DFT-HSE06 predicts that CdGa4P4Se (No. 160) has a calculated minimum direct energy gap of 2.175 eV.